DFT results

According to HSE06 hybrid DFT, a neutral vacancy on the Sb sublattice in Nb2CSb in R-3m (vs. pure elements, 28 atoms/cell) (remark: doubtful: it includes the strain energy of another functional's geometry) has a defect formation energy of 2.25 eV.
At the HSE06 hybrid DFT level, a neutral vacancy on the Sn sublattice (site 2 of 3) in AgIn6Au5Sn3 in P1 (vs. pure elements, 30 atoms/cell) (remark: doubtful: it includes the strain energy of another functional's geometry) shows a defect formation energy of 0.58 eV.
At the HSE06 hybrid DFT level, a neutral vacancy on the Cu sublattice (site 3 of 5) in Pt4NiCu11 in Fmmm (vs. pure elements, 32 atoms/cell) (remark: doubtful: it includes the strain energy of another functional's geometry) shows a defect formation energy of 1.27 eV.
At the r2SCAN+rVV10 level, a neutral vacancy on the N sublattice (next to 2 N, 3 Ti and 3 Zr) in ordered Hf0.25Zr0.5Ti0.25N in P3m1 (vs. pure elements, 32 atoms/cell) shows a defect formation energy of 3.47 eV.